DFT results

Task: estimate the PBE result for the cubic TiPtSi(110) surface (space group No. 216) (4.2 Å thick).
Answer: average distance from each atom to its closest neighbor 2.440 angstrom, slab thickness between the outermost nuclei 2.003 angstrom and minimum interatomic distance 2.413 angstrom